According to r2SCAN, amorphous Si14Ge8Te42Se36 (remark: a learned potential made the glass) has a static dielectric constant of 11.1.
According to HSE06, amorphous AlSrSiOx (Al:Sr:Si = 40.5:30:29.5) (remark: a learned potential made the glass) has a calculated E_g (with band tails) of 5.09 eV.
According to r2SCAN+rVV10, amorphous LaHfPbSiOx (La:Hf:Pb:Si = 44:30:20:6) (remark: a learned potential made the glass) has a mass density (ρ) of 7.361 g/cm³, a Young's modulus of 72.4 GPa, a mean number of nearest neighbours around a cation of 5.81, a mean bond length of 2.315 Å and a ΔE_f of -3.29 eV per atom.
At the r2SCAN+rVV10 level, amorphous B₀.₂₂₂C₀.₆N₀.₁₇₈:H (10 at.% H, ρ = 2.519 g/cm³) (remark: a learned potential made the glass) shows a Young's modulus of 305 GPa, a mean coordination number ⟨r⟩ of 3.34, a mean bond length of 1.482 Å, a ΔE_f of 0.0780 eV per atom and a scalar pressure of 9.8 GPa.
According to r2SCAN with HSE06's shift, amorphous ZnGeWOx (Zn:Ge:W = 52:30:18) (remark: a learned potential made the glass) has a calculated optical band gap E_g from the Tauc plot of 4.10 eV and a refractive index at a wavelength of 633 nm of 1.898.
According to r2SCAN with HSE06's shift, amorphous ZnGeWOx (Zn:Ge:W = 56:28:16) (remark: a learned potential made the glass) has a calculated optical band gap E_g from the Tauc plot of 3.94 eV and a refractive index at a wavelength of 633 nm of 1.918.
According to r2SCAN+rVV10, amorphous Sb28Ge14Se58 (remark: a learned potential made the glass) has a mass density (ρ) of 4.959 g/cm³, a Young's modulus of 19.6 GPa, a mean coordination number ⟨r⟩ of 2.62, a mean bond length of 2.562 Å and a ΔE_f of -0.175 eV per atom.
According to HSE06, amorphous La50Si37Al13 oxide (remark: a learned potential made the glass) has a calculated E_g (with band tails) of 5.60 eV.
According to r2SCAN, amorphous Ge25Ga15Te33Se27 (remark: a learned potential made the glass) has a static dielectric constant of 18.7.
At the r2SCAN+rVV10 level, amorphous Sb–Te–Se (5 at.% Sb, 72 at.% Te and 23 at.% Se) (remark: a learned potential made the glass) shows a mass density (ρ) of 5.561 g/cm³, a Young's modulus of 18.8 GPa, a mean coordination number ⟨r⟩ of 2.27, a mean bond length of 2.758 Å and a ΔE_f of 0.0851 eV per atom.
According to r2SCAN+rVV10, amorphous Hf-Lu-O-N (cation ratio Hf:Lu = 87:13, N/(N+O) = 0.5) (remark: a learned potential made the glass) has a mass density (ρ) of 9.953 g/cm³, a Young's modulus of 154 GPa, a mean number of nearest neighbours around a cation of 5.77, a mean bond length of 2.150 Å and a ΔE_f of -2.69 eV per atom.
At the r2SCAN level, amorphous Si82Al18 oxynitride with 58% N (remark: a learned potential made the glass) shows a static dielectric constant of 7.33.